Within r²SCAN, Ru2In3Pb (Fmmm) is found to have a mean distance from Pb to its 10 nearest neighbours of 3.018 Å.